Simulation summary

Be2Si3O8 [P-4]; a learned potential, on a structure that the potential relaxed and DFT didn't; V_MLIP (MLIP-relaxed geometry, not DFT-relaxed) 9.77 Å3/atom; formation energy from a machine-learning potential on its own relaxed structure without DFT relaxation -3.038 eV per atom; machine-learned force field energy above the hull of competing phases (MLFF-optimised geometry, not optimised by DFT) 147 meV/atom
tetragonal TaOs [#86]; a learned potential, on a structure that the potential relaxed and DFT didn't; V_MLIP (MLIP-relaxed geometry, not DFT-relaxed) 16.60 Å3/atom; formation energy from a machine-learning potential on its own relaxed structure without DFT relaxation -0.157 eV per atom; machine-learned force field energy above the hull of competing phases (MLFF-optimised geometry, not optimised by DFT) 190 meV/atom